Simulation summary

* chromium interstitial in hydrogenated SiCN glass, 39 at.% hydrogen, charge q = +1, EF − E_VBM = Eg/2, mean of the per-cell minimum-energy sites: HSE06 on r²SCAN geometries (remark: not checked against measurements; the glass is a bond-switching model) solution energy relative to a free Cr atom -1.14 eV
* α-cristobalite SiO₂(101) with 4.9 Q³ silanols/nm², Cl atom (in Cl2HOV; bonded to V; one of 2 alike) of the adsorbed product of the step O-VCl3* + H2O → O-VCl2(OH)* + HCl (earlier: VCl4 binds at O-H and loses Cl as HCl), coverage = 0.61/nm2: PBEsol ΔSCF on r²SCAN+rVV10 geometries (remark: not checked against measurements; the product may have lower forms) Cl 2p3/2 binding energy shift relative to Cl bonded to H in gas-phase HCl -2.76 eV
* zinc-blende CdS (space group No. 216), Sr-on-Cd substitution (Sr_Cd), using elemental reference phases for the atomic chemical potentials: HSE06 (remark: not checked against measurements) formation energy for EF in the middle of the band gap -2.18 eV, equilibrium charge state for a mid-gap Fermi level 0.00 e, formation energy at the VBM for charge state 0 -2.18 eV
* surface reaction Al(CH₃)* ⟶ Al* + CH₃* over aluminum-terminated Ni₂Al₃ (101̄1): r²SCAN+rVV10//rev-vdW-DF2 (remark: the same calculation in rev-vdW-DF2 missed its lab check; the barrier may be too low, as DFT didn't follow the whole path) forward activation barrier from the adsorbed reactant 0.81 eV
* hydrogenated amorphous carbon (a-C:H) with 36% H (modelled as C96H54), reaction C=C + HCl → C(Cl)-CH of one molecule with one C=C bond, at one 1.36 Å bond picked as typical, with the attacked C bonded to 3 C, and the double bond's other C to 3 C at angles of 117° and 117° to the bond, in the product: r²SCAN+rVV10 (remark: the glass is a bond-switching model) distance from the attacked C to the double bond's other C 1.56 Å, distance from the molecule-derived Cl to the attacked C site 1.81 Å, interatomic distance between the reacting molecule's Cl and the migrating H 2.29 Å, distance from the double bond's other C to the transferred H 1.09 Å
* the aqueous reaction Br2 + Si(OH)2(SiH3)2 → SiBr(OH)2(SiH3) + SiH3Br, undissociated molecules at 1 mol/L in pure water, no explicit solvent: r²SCAN-D4/SMD//B3LYP-D4 (remark: checked against only a few measurements) free-energy change ΔG from reactants to products at 25 °C -302.7 kJ/mol
* bare tetragonal SrTiO3(001), SrO-ended, ordered monolayer of the alcohol C12H26O (R-OH → RO* + H*, R = dodecyl, H* on a surface anion): optB88-vdW on rev-vdW-DF2 geometries (remark: not checked against measurements; a small difference, which magnifies errors) incremental reaction energy per added molecule (3.30 → 4.95 nm⁻², negative if exothermic) -2.6 eV
* cubic diamond (C), Be-B pair (Be_C–B_C), charge 0, spin 1/2, about Cs symmetry, nucleus: B with 3 C at 1.53 to 1.54 Å and 1 Be at 2.03 Å, part of the defect, 2.82 Å from the atom with the most spin: PBEsol on HSE06 geometries (remark: probably depends on the cell's size) a_iso(¹¹B) -1.95 MHz, ¹¹B anisotropic hyperfine constant b (A∥ = a + 2b) 1.40 MHz, CQ(¹¹B) 4.52 MHz, net spin within the atom's Voronoi cell 0.006 electrons
* monoclinic HfO₂ (space group No. 14), S-Ca pair (S_O–Ca_Hf), charge +1, spin 1/2, on the O site with 3 Hf at a mean 2.08 Å, about C1 symmetry, nucleus: Ca with 6 O at 2.15 to 2.42 Å and 1 S at 2.68 Å, part of the defect, 2.68 Å from the atom with the most spin: HSE06 (remark: this charge is never the stable one; the isotropic part lacks core polarization) ⁴³Ca Fermi contact coupling -0.27 MHz, anisotropic ⁴³Ca hyperfine constant b (A∥ = a + 2b) -0.96 MHz
* amorphous In-Ga mixed oxide with a molar In-to-Ga ratio of 1:1, O atom (bonded to 1 In and 2 Ga; 3.01 Å from the defect) at interstitial H (charge -1; as H on metal; nearest metals In at 1.8 Å, In at 2.0 Å, Ga at 3.1 Å, Ga at 3.5 Å and Ga at 3.7 Å): HSE06 on r²SCAN geometries (remark: such values missed their lab check; a learned potential made the glass; usually not the lowest form at this charge) ¹⁷O C_Q 5.67 MHz
* baddeleyite (ZrO₂), Pt-on-Zr substitution (Pt_Zr), charge -3, spin 1/2, about C1 symmetry, nucleus: O with 3 Zr at 2.10 to 2.19 Å and 1 Pt at 2.33 Å, 2.33 Å from the atom with the most spin: r²SCAN on HSE06 geometries (remark: this charge is never the stable one) quadrupolar coupling constant χ of oxygen-17 -1.74 MHz, net spin within the atom's Voronoi cell 0.149 electrons
* WSi₂ (space group No. 139), S hopping between interstitial positions, S surrounded by 4 Si and 2 W at the rate-determining saddle point for three-dimensional diffusion: r2SCAN (remark: rough, from a coarse k-mesh) trace of the relaxation volume tensor 20.7 Å^3
* sinoite (Si₂N₂O), N-C pair (N_O–C_N), charge +1, spin 1/2, about C1 symmetry, nucleus: Si with 1 O at 1.61 Å, 2 N at 1.72 to 1.73 Å and 1 C at 1.89 Å, 2.93 Å from the atom with the most spin: HSE06 (remark: the isotropic part lacks core polarization) isotropic part of the ²⁹Si hyperfine tensor -38.4 MHz, anisotropic ²⁹Si hyperfine constant b (A∥ = a + 2b) -5.90 MHz
* cubic Y₂O₃, N-N pair (N_O–N_O), charge +3, C1 symmetry, atom: one of the defect's two N, with 1 N and 3 Y as neighbours: r2SCAN Einstein frequency along the stiffest axis (all other atoms fixed) 1332 cm⁻¹, Einstein wavenumber along the intermediate principal axis (all other atoms fixed) 348 cm⁻¹, Einstein-oscillator wavenumber ν̃_E for one atom vibrating along its axis of smallest force constant in an otherwise rigid lattice 159 cm⁻¹
* amorphous Ga-Zn mixed oxide with a molar Ga-to-Zn ratio of 1:2, O atom (bonded to 3 Zn; 3.07 Å from the defect) at an O vacancy (charge 0; the missing O was bonded to 1 Ga and 3 Zn; nearest metals Zn at 1.7 Å, Zn at 1.8 Å, Zn at 1.9 Å, Ga at 3.0 Å and Zn at 3.2 Å): r2SCAN (remark: such values missed their lab check; a learned potential made the glass; includes a lasting rearrangement of the glass) ¹⁷O C_Q 4.43 MHz, asymmetry parameter η of the electric field gradient tensor 0.81
* α-Al₂O₃, Zn-Y pair (Zn_Al–Y_Al), lowest-energy configuration for each charge state: DD-r²SCAN (remark: the supercell may bias an open shell's anisotropy; not checked against measurements) slope of the defect formation energy versus biaxial strain in the (001) plane (tensile positive) for charge state 0 -598 meV/%, dE_f/dε for uniaxial stress ∥ [100] (ε > 0 in tension, q = 0, min. over orientations) -247 meV/%, strain sensitivity of the defect formation energy under [100] uniaxial tensile stress, signed maximum over orientations (q = 0) -183 meV/%
* ZnO, Ir-on-Zn substitution (Ir_Zn), charge +1, spin 1, about Cs symmetry, nucleus: Ir with 5 O at 2.01 to 2.14 Å, part of the defect and with the most spin: r²SCAN on HSE06 geometries (remark: transition-metal guests' couplings missed their lab check; the orbital term is left out, and may be large; the isotropic part lacks core polarization; in a test radical the isotropic part was over 25% off the all-electron value) anisotropic ¹⁹³Ir hyperfine constant b (A∥ = a + 2b) -18.8 MHz
* initially bare Al(110), then modified (added Br: 6.7 per nm²), recoil ejection of Al from the surface, kick along the outward normal to the Al atom, which has 7 Al-Al and 2 Al-Br bonds to the surface and lies 2.24 Å below the highest atom, 0.90 nm² cell at 0 K: r²SCAN molecular dynamics (remark: not checked against measurements) estimated kinetic energy of outward center-of-mass motion of escaped AlBr₂ for a recoil of 9.541 eV 0.70 eV
* bare anatase TiO2(101), ordered monolayer of the carboxylic acid C12H24O3 (R-COOH → RCOO* + H*, R = 11-hydroxyundecyl, H* on a surface anion), 5.17 molecules per nm², 2 per cell: rev-vdW-DF2 (remark: this kind of calculation missed its lab check; such tilts were far too large) average tail tilt angle from the surface normal 30.5 degrees
* the gas-phase protolysis SnCl3F + HF → SnCl2F2 + HCl: ωB97X-D3(BJ) d(Sn–F) of the new bond in the first product 1.89 Å, Mayer bond order of the new Sn-F bond in the first product 0.88, Sn Hirshfeld charge (first product) 0.75 e, distance between the newly bonded H and Cl atoms in the second product 1.28 Å, H-Cl Mayer BO (bond formed, product 2) 0.99
* NbC (space group No. 225), Mn hopping between interstitial positions: optB86b-vdW on r²SCAN geometries (remark: not checked against measurements) migration barrier in all three dimensions 1.59 eV, solution energy at the highest saddle point, relative to bulk Mn 6.39 eV
* SiF₃-H + H₂O₂ + F⁻ reaction in water oxidizing the Si-H bond, nonconcerted oxidation, 3 additional explicit H₂O, 1 M preformed etchant complex: ωB97M-V/SMD//B3LYP-D4 (remark: this method missed its lab check) Gibbs free energy of activation ΔG‡ at 25 °C for the greatest climb from the reactants or any previously reached minimum (whether or not on the path) 75.4 kJ/mol, log10 of the pseudo-first-order Eyring rate constant per bond in s⁻¹ at 25 °C and 1 mol/L preassociated etchant -0.4
* amorphous In-Zn mixed oxide with a molar In-to-Zn ratio of 1:2, O atom (bonded to 1 In and 3 Zn; 3.11 Å from the defect) at interstitial H (charge -1; as a hydroxyl; nearest metals Zn at 2.3 Å, Zn at 2.4 Å, In at 2.8 Å, Zn at 3.0 Å and In at 3.0 Å): r2SCAN (remark: such values missed their lab check; a learned potential made the glass; it may ionize in a larger cell; metals trap two of the electrons, and in HSE06 such forms are almost never as stable as charge +1) ¹⁷O C_Q 2.03 MHz, asymmetry parameter η of the electric field gradient tensor 0.77
* a-In–Ga–Zn–O with cation ratio In:Ga:Zn = 1:2:1, Zn atom (with a share of the trapped electrons; neighbours O at 1.97, 2.05 and 2.08 Å; nearest metal Ga at 2.48 Å; 2.02 Å from the defect) at an O vacancy (charge 0; the missing O was bonded to 2 Ga and 2 Zn; nearest metals Ga at 1.3 Å, Zn at 1.8 Å, Zn at 2.0 Å, Ga at 2.4 Å and Ga at 3.2 Å): r2SCAN (remark: not checked against measurements; a learned potential made the glass; includes a lasting rearrangement of the glass; with the core hole its sign may differ) Zn 1s binding energy shift in the initial-state approximation, relative to the Zn mean in the pristine film 0.88 eV, defect-induced initial-state shift in the Zn 1s binding energy of the same atom 0.56 eV